{"compound": "cubic ScAl", "space_group": "Pm-3m", "system": "He at a vacancy trap on the Al sublattice, He with 8 Sc and 6 Al neighbors, including vacancy formation, chemical potentials from gaseous He and pure Al", "method": "PBEsol on rescaled r2SCAN geometries", "remark": "not checked against measurements", "solution energy (without zero-point energy) [eV]": 3.02, "solution energy (with zero-point energy from r2SCAN) [eV]": 3.06}
{"compound": "cubic CoTi", "space_group": "Pm-3m", "system": "C at a vacancy trap on the Ti sublattice, C next to 2 Co and 4 Ti, one Co atom moved from its own site to a site of Ti, including the vacancy's formation, C taken from diamond, removed Ti referred to the pure element", "method": "PBEsol on rescaled r2SCAN geometries", "remark": "not checked against measurements; run without spin, though r2SCAN and PBEsol would make the crystal ferromagnetic; the whole cell distorts, so it may depend much on the cell's size; the whole cell distorts around the lone vacancy, so it may depend much on the cell's size; a site further from the vacancy may bind it more", "solution energy (without zero-point energy) [eV]": 0.67}
{"compound": "Ni atom dissolved interstitially in amorphous SiOCN with 11% H content", "system": "in charge state -1, EF = (E_VBM + E_CBM)/2, averaged over the most favourable site per cell", "method": "r²SCAN", "remark": "not checked against measurements; the glass is a bond-switching model", "solution energy (against bulk Ni) [eV]": 2.56, "solution energy (against a free Ni atom) [eV]": -2.03}
{"compound": "cubic OsAl", "space_group": "Pm-3m", "system": "La on the Al site, element-rich limits at μi = μi(pure element) or where a vacancy formation energy reaches zero, other compounds neglected", "method": "PBEsol on r2SCAN geometries", "remark": "not checked against measurements", "solution energy (Os-rich, La from bulk La) [eV]": 2.85, "solution energy (Al-rich, La from bulk La) [eV]": 3.56}
{"compound": "trigonal Nb2N", "space_group": "P-31m", "system": "interstitial Cl, preferred site, Cl from HCl with H2 evolution", "method": "r2SCAN+rVV10 on rescaled r2SCAN geometries", "remark": "not checked against measurements; the lowest interstitial has a host atom off its site, which may take a high barrier to reach; in the undisturbed crystal it would dissolve less, bind to vacancies more strongly and perhaps move faster", "solution energy (without zero-point energy) [eV]": 4.46, "solution energy (with zero-point energy from r2SCAN) [eV]": 4.48}
{"compound": "excess Pt atom in non-crystalline Si2N2O", "system": "in charge state +3, EF = (E_VBM + E_CBM)/2, averaged over the most favourable site per cell", "method": "r2SCAN+rVV10 on r2SCAN geometries", "remark": "not checked against measurements; a learned potential made the glass; charge or spin leaves the guest in some cells; the guest binds to a flaw of the glass in some cells", "solution energy (against bulk Pt) [eV]": 8.25, "solution energy (against a free Pt atom) [eV]": 2.14}
{"compound": "extra iridium atom in a bond-switched, ordinary-density glassy SiO2 model", "system": "in charge state -1, EF = (E_VBM + E_CBM)/2, averaged over the most favourable site per cell", "method": "HSE06 on r2SCAN geometries", "remark": "not checked against measurements; the glass is a bond-switching model", "solution energy (against a free Ir atom) [eV]": -0.49}
{"compound": "one excess Rh atom in organosilicate low-k dielectric (SiCOH) with 1/4 of bridges as CH2", "system": "in charge state +1, EF = (E_VBM + E_CBM)/2, averaged over the most favourable site per cell", "method": "r²SCAN", "remark": "not checked against measurements; the glass is a bond-switching model", "solution energy (against bulk Rh) [eV]": 4.12, "solution energy (against a free Rh atom) [eV]": -1.28}
{"compound": "Nb4N3", "space_group": "I4/mmm", "system": "B trapped at a vacancy of N, the lowest of the inequivalent N sites, B next to 6 Nb, including the vacancy's formation, B taken from B2H6 with release of H2, removed N referred to the pure element", "method": "r2SCAN+rVV10 on rescaled r2SCAN geometries", "remark": "not checked against measurements; a site further from the vacancy may bind it more", "solution energy (without zero-point energy) [eV]": 1.93, "solution energy (with zero-point energy from r2SCAN) [eV]": 1.62}
{"compound": "amorphous GeSe2", "system": "one Xe atom, at one cell's lowest site, centred 3.31 Å from the nearest atom of the undisturbed glass, closest contact Xe to Se 3.61 Å", "method": "rev-vdW-DF2 on r2SCAN+rVV10 geometries", "remark": "not checked against measurements; a learned potential made the glass", "solution energy (from the free gas, negative if bound) [eV]": -0.09}
{"compound": "hexagonal NbB2", "space_group": "P6/mmm", "system": "interstitial Ta", "method": "PBEsol on r2SCAN geometries", "remark": "not checked against measurements", "solution energy (against bulk Ta) [eV]": 11.46}
{"compound": "cubic Mo3Al", "space_group": "Pm-3n", "system": "Nb on the Mo site", "method": "optB86b-vdW on r2SCAN geometries", "remark": "not checked against measurements", "solution energy (against bulk Nb and bulk Mo) [eV]": -0.15}
{"compound": "orthorhombic NiSi", "space_group": "Pnma", "system": "Cr on the Ni site, element-rich limits at μi = μi(pure element) or where a vacancy formation energy reaches zero, other compounds neglected", "method": "r²SCAN", "remark": "not checked against measurements", "solution energy (Ni-rich, Cr from bulk Cr) [eV]": 1.31, "solution energy (Si-rich, Cr from bulk Cr) [eV]": 0.36}
{"compound": "Ni", "space_group": "Fm-3m", "system": "B trapped at a vacancy, ferromagnetic, B next to 8 Ni, including the vacancy's formation, B taken from α-rhombohedral B", "method": "RPBE", "remark": "not checked against measurements", "solution energy (without zero-point energy) [eV]": 0.78}
{"compound": "hexagonal Ti", "space_group": "P63/mmc", "system": "Rh on a lattice site", "method": "RPBE on r2SCAN geometries", "remark": "not checked against measurements", "solution energy (against bulk Rh) [eV]": -0.88}
{"compound": "hexagonal Hf", "space_group": "P63/mmc", "system": "Pt on a lattice site", "method": "optB86b-vdW on r2SCAN geometries", "remark": "not checked against measurements", "solution energy (against bulk Pt) [eV]": -1.22}
{"compound": "MoSi2", "space_group": "I4/mmm", "system": "Cd on Si's site, rich limits set by the pure elements or spontaneous vacancies, ignoring other compounds", "method": "PBEsol on r2SCAN geometries", "remark": "not checked against measurements; may not be converged with the cell's size", "solution energy (Mo-rich, Cd from bulk Cd) [eV]": 1.82, "solution energy (Si-rich, Cd from bulk Cd) [eV]": 2.72}
{"compound": "hexagonal Ti2AlN", "space_group": "P63/mmc", "system": "Ga on the N site", "method": "optB86b-vdW on r2SCAN geometries", "remark": "not checked against measurements", "solution energy (against bulk Ga and N2) [eV]": 7.02}
{"compound": "NbAl3", "space_group": "I4/mmm", "system": "Na on Nb's site", "method": "RPBE on r2SCAN geometries", "remark": "not checked against measurements", "solution energy (against bulk Na and bulk Nb) [eV]": 3.13}
{"compound": "orthorhombic TiSi2", "space_group": "Cmcm", "system": "Pd on the Ti site", "method": "RPBE on r2SCAN geometries", "remark": "not checked against measurements", "solution energy (against bulk Pd and bulk Ti) [eV]": 2.37}
{"compound": "hexagonal ZrB2", "space_group": "P6/mmm", "system": "Si on the Zr site, element-rich limits at μi = μi(pure element) or where a vacancy formation energy reaches zero, other compounds neglected", "method": "PBEsol on r2SCAN geometries", "remark": "not checked against measurements; may not be converged with the cell's size", "solution energy (Zr-rich, Si from bulk Si) [eV]": 5.94, "solution energy (B-rich, Si from bulk Si) [eV]": 2.70}
{"compound": "Ti5Si3", "space_group": "P63/mcm", "system": "interstitial S, most stable site, S next to 6 Ti, S taken from S2 gas", "method": "PBEsol on rescaled r2SCAN geometries", "remark": "not checked against measurements", "solution energy (without zero-point energy) [eV]": -4.12, "solution energy (with zero-point energy from r2SCAN) [eV]": -4.07}
{"compound": "cubic IrAl", "space_group": "Pm-3m", "system": "Sn on the Ir site", "method": "PBEsol on r2SCAN geometries", "remark": "not checked against measurements; may not be converged with the cell's size", "solution energy (against bulk Sn and bulk Ir) [eV]": 4.53}
{"compound": "ZrSiO4 glass", "system": "one H2O molecule, most stable location in one simulation box, center-to-nearest-atom distance in undisturbed glass: 2.39 Å, shortest contact: H···O 2.00 Å", "method": "r2SCAN on r2SCAN+rVV10 geometries", "remark": "not checked against measurements; a learned potential made the glass; bonds of the glass change; for the intact gas, which may also react with the glass", "solution energy (from the free gas, negative if bound) [eV]": -0.87}